Simulation summary

We ran r2SCAN+rVV10 on a zero-bias MIM junction of FE ZrO2(001) (Pca2_1) with Mo(110) on both sides (8 cation planes thick, bcc Mo strained to fit the film, abrupt single-domain model, polarization counted from cubic fluorite, with 1/2 F added for each outermost cation at its top interface, polarized toward the top interface, at the interface that the polarization points toward) (remark: not checked against measurements) and found that its number of contacts per unit area between film Zr and electrode Mo atoms is 25.0 per nm², its length of the shortest contact between zirconium in the film and molybdenum in the electrode is 2.94 Å and its average contact length d_avg from zirconium in the film to molybdenum in the electrode is 3.37 Å.